Calculated properties

amorphous SiO2 with 4.1 OH per nm², dimethylbis(methylcyclopentadienyl)hafnium adsorbed on a full inhibitor layer of (dimethylamino)trimethylsilane (bound by SiMe3(NMe2) + H* → SiC3H9* + C2H7N; 2.8 per nm²), less one molecule per cell,, 1.45 nm² cell by r2SCAN+rVV10 (remark: one patch of a glass that a learned potential made; the slab has a lower form) → nearest-neighbor distance from the molecule's H to surface O 2.38 Å, Hf height of the precursor above the pristine layer's top heavy atom 2.2 Å, Q_Bader(adsorbate) 0.01 e
gas-phase DEA reaction OCH3 + e⁻ → CH3 + O⁻, parent molecule: methoxy radical by B2GP-PLYP-D3(BJ)//ωB97X-D3(BJ) (remark: not checked against measurements) → thermochemical threshold E_th(0 K) 2.36 eV
hexagonal cobalt [#194], Co-site Ag at an ⟨a⟩ edge dislocation of the prismatic slip system, Burgers vector 1/3⟨11-20⟩, line along [0001], glide plane (1-100), one defect per 8.2 Å of line by RPBE → distance between Ag and its closest neighboring atom at the core 2.56 Å, Loewdin partial charge of the silver atom at the dislocation core 0.30 e, distance from the dislocation core center to the most stable site 1.4 Å, percentage excess in Voronoi volume at its preferred site in the pristine core 18.3 %
Ru(0001), with a full layer of H in fcc hollows, C atom (in C11H24N3Zr, which has no bond to the surface; bonded to 3 H and N; C-N 1.44 Å) of reacted ZrCp(NMe2)3 (turned into C11H24N3Zr (with H from the slab, with no bond to the surface)), coverage 0.99 per nm² by r2SCAN+rVV10 (remark: other products may be lower) → smallest bonded C–H distance 1.09 Å, C-H bond length (max) 1.10 Å, perpendicular height above the outermost heavy atom of the adsorbate-free substrate 3.9 Å
alpha-Si3N4 [P31c], B on N's site, on the 2a site with 3 Si neighbours at a mean 1.73 Å by DD-RSH-CAM → lowest thermodynamically stable charge state -2 e
single N-for-O substitution in an amorphous oxide with cation composition In:Ga:Zn = 5:1:6, at an O site originally bonded to Ga at 1.83 Å, Zn at 1.90 Å, In at 2.20 Å by HSE06 (relaxed in HSE06) (remark: a learned potential made the glass; not checked against measurements, and a related check on crystals missed; one site in one model) → defect correlation energy U_eff 0.04 eV
non-crystalline Ga2O3, Ga atom (bonded to 4 O; to 5 O without the defect; 2.19 Å from the defect) at an O vacancy holding one H (charge -1; as H on metal; the missing O was bonded to 4 Ga; nearest metals Ga at 1.9 Å, Ga at 2.1 Å, Ga at 2.2 Å, Ga at 2.3 Å and Ga at 3.2 Å) by r2SCAN meta-GGA (remark: such values missed their lab check; a learned potential made the glass; metals trap two of the electrons, and in HSE06 such forms are almost never as stable as charge +1) → C_Q (e²qQ/h) of ⁷¹Ga 27.3 MHz, quadrupole asymmetry parameter η 0.18
R-stacked bilayer MoSe2 sliding from the AbA BcB to the AbA CaC configuration, at -2% biaxial strain, sites lettered from the bottom, anions in capitals by optB86b-vdW (remark: not checked against measurements) → in-plane lattice constant held at that of the equally strained single layer 3.225 Å, change in the potential step ΔV = V(vacuum above) − V(vacuum below) 88.6 mV, out-of-plane 2D switchable polarisation (magnitude of ΔP_z/2) 0.392 pC/m, monolayer (1L) 2D stiffness C11 135.6 N/m, monolayer (1L) 2D stiffness C12 28.2 N/m
oxidation by aqueous H2O2 of the Si–Si bond in silicon modeled as a Si(SiH3)2(OH)–SiH3 cluster, 6 further explicit waters, etchant at 1 mol/L, multistep oxidation by ωB97M-V/SMD//B3LYP-D4 (remark: this method missed its lab check) → maximum Gibbs energy rise from the reactants or any minimum to a later transition state at 25 °C 87.7 kJ mol⁻¹, per-bond log10 TST rate (rate in s⁻¹) for 1 M etchant at T = 25 °C -2.6, Eyring log(k_2/M⁻¹ s⁻¹) per bond at 25 °C and infinite dilution -2.6
Ge(100)-(2×1) with two H per dimer, one on each dimer atom, reaction Ge-H* + SiH3Cl → Ge-Cl* + SiH4, 1.28 nm² cell by HSE06-D3(BJ)//r2SCAN+rVV10 (remark: not checked against measurements) → reaction energy from the separated reactants to the adsorbed products -0.20 eV, reaction energy between isolated reactants and isolated products 0.04 eV, gaseous product desorption energy 0.23 eV
cubic aluminum [#225], slip by 1/6[11-2] on the (111) plane, under 3% compressive strain along the plane's normal, counting the work against that constant stress by r2SCAN meta-GGA → length of the slip vector, b 1.631 Å
orthorhombic Y-Pd-Sn compound YPdSn [#62], r2SCAN structure, axes b < a < c by HSE06 + Boltzmann transport with a constant relaxation time (remark: the same calculation in r2SCAN missed its lab check on Hall coefficients for a constant mean free path; a component's sign depends on the scattering that is assumed) → ordinary Hall coefficient R_0 at 295 K in a weak field parallel to a (negative for electron-like carriers) 8.71 ×10⁻¹⁰ m³/C, 295 K ordinary Hall coeff. (low field, B along b, − for electrons, + for holes) 0.547 ×10⁻¹⁰ m³/C, low-field ordinary R_H (295 K, H ∥ c) 3.62 ×10⁻¹⁰ m³/C, low-field ordinary Hall constant at 295 K, averaged over field directions (positive if hole-like) 4.29 ×10⁻¹⁰ m³/C
gaseous Hmmp, name: 1-methoxy-2-methyl-2-propanol by ωB97X-D3(BJ) → r_min(C–H bond) 1.099 Å, longest C–H bond length 1.108 Å, r_min(C–O bond) 1.410 Å, longest C–O bond length 1.430 Å, shortest C–C bond 1.525 Å, longest bond distance R(C–C) 1.532 Å
amorphous In-Zn-O with In:Zn = 1:1, O atom (bonded to 1 In and 3 Zn; 3.16 Å from the defect) at an O vacancy (charge +2; the missing O was bonded to 3 In and 1 Zn; nearest metals Zn at 2.1 Å, In at 2.2 Å, In at 2.5 Å, In at 2.7 Å and Zn at 3.4 Å) by r2SCAN meta-GGA (remark: not checked against measurements; a learned potential made the glass; without the cell's charged background, about 0.2 eV higher per unit of positive charge; with the core hole its sign may differ) → initial-state O 1s core-level binding energy shift relative to the O average in the defect-free film 0.09 eV, ΔE_B(O 1s, initial state) with respect to the same site in the defect-free cell 0.08 eV
Ir6 adsorbed on single-layer 1T-PtSe2, unreacted with the surface by DFT (PBEsol) (remark: the same calculation in r2SCAN+rVV10 missed its lab check; rests on an intact structure that is metastable against reacting with the surface; the program warned about an electronic state) → energy of the heaped or upright form less the flat-lying form -0.55 eV
glassy MgSiO3, reaction Mg-O + HF → Mg-F + H-O of one molecule with one Mg-O bond, at one 2.03 Å bond picked for a low transition state, with the attacked Mg bonded to 5 O, and the leaving O to 1 Si and 2 Mg at angles of 132° and 134° to the bond by r2SCAN on r2SCAN+rVV10 geometries (remark: the same calculation in r2SCAN+rVV10 missed its lab check on reaction energies; a learned potential made the glass; other bonds change too; the search is unsure in glasses with a metal; the molecule falls apart with no barrier; the attacked bond doesn't fully break) → reaction energy relative to the gas-phase molecule and the pristine glass (negative = exothermic) -1.26 eV
SiI3CH3 adsorbed on the Si-terminated (10-11) surface of hexagonal MoSi2 by optB88-vdW//rev-vdW-DF2 (remark: the same calculation in rev-vdW-DF2 missed its lab check) → adsorption energy, with more negative values meaning stronger binding -0.83 eV, formation energy referenced to gas-phase CH4, SiH4, HI and H2 -2.84 eV
cubic Mg-Cu-In compound MgCu4In [#216], r2SCAN structure by r2SCAN + Boltzmann transport with a constant mean free path (remark: this method missed its lab check; the mean Hall coefficient's sign depends on the scattering that is assumed) → initial slope dρ_H/dB of the ordinary Hall resistivity at 295 K (negative if electron-like) 0.745 ×10⁻¹⁰ m³/C
reaction Rh(cyclo[CH2CH2CHCHCH2CHCHCH])(EtCp)* → Rh(EtCp)* + cyclo[CH2CH2CHCHCH2CHCHCH]* on Rh(211) by optB88-vdW//rev-vdW-DF2 (remark: this method puts whole depositions too far uphill) → reaction energy at infinite separation of the adsorbed species -1.00 eV
cubic indium oxide, vacant O site, charge +1, spin 1/2, about C1 symmetry, nucleus: O with 4 In at 2.15 to 2.28 Å, 2.15 Å from the atom with the most spin by DD-PBE0 on HSE06 geometries (remark: probably depends on the cell's size) → ¹⁷O Fermi contact term -72.1 MHz, b(¹⁷O) in A∥ = a + 2b -5.56 MHz, net unpaired spin inside the atomic Voronoi polyhedron 0.049 electrons
the reaction CCH2CH2CHCCH2CHC* + O* → CCH2CH2CCCH2CHC* + OH* on Ir(211) by RPBE//rev-vdW-DF2 (remark: not checked against measurements) → reaction energy at infinite separation of the adsorbed species -0.52 eV
bare a-Al2O3, top Al atom (originally bonded to 3 O) carrying 3 Cl and 2 CO (the surface has 3 H on its O atoms), 1.11 nm² cell by r2SCAN+rVV10 (remark: a state may be metastable; one patch of a glass that a learned potential made) → net Bader charge on the Al atom 2.53 e, Σq_Bader over the ligands -2.53 e, outward atomic displacement of Al 1.90 Å, length of the shortest bond between Al and a surface atom 1.82 Å, remaining back-bond count of the Al atom to the surface 1
amorphous In-Ga-Zn oxide (In:Ga:Zn = 1:3:6), Zn atom (neighbours O at 1.85, 1.88 and 1.92 Å; nearest metal Zn at 2.89 Å; 4.51 Å from the defect) at an O vacancy (charge +1; the missing O was bonded to 2 Ga and 1 Zn; nearest metals Ga at 1.7 Å, Ga at 1.7 Å, Zn at 2.0 Å, Zn at 3.1 Å and Zn at 3.5 Å) by HSE06 on r2SCAN geometries (remark: not checked against measurements; a learned potential made the glass; the isotropic part lacks core polarization; this form is never the stable one in HSE06) → A_iso(⁶⁷Zn) 14.9 MHz, smallest-magnitude principal component of the zinc-67 hyperfine interaction 14.3 MHz, intermediate-magnitude principal value of the ⁶⁷Zn hyperfine tensor 14.5 MHz, largest-magnitude principal value of the ⁶⁷Zn hyperfine tensor 16.1 MHz
zincblende gallium arsenide, Re-on-Ga substitution, neutral, 1e20 defects/cm³ by PBEsol (partly with r2SCAN force constants) + T-matrix and Boltzmann transport (remark: the same calculation in r2SCAN missed its lab check; from a small supercell, whose images affect the defect strongly) → phonon thermal conductivity at 300 K with the defect's mass mismatch but unchanged force constants 22.8 W m⁻¹ K⁻¹, lattice thermal conductivity κ_L at 300 K including only the force-constant perturbation of the defect 29.8 W m⁻¹ K⁻¹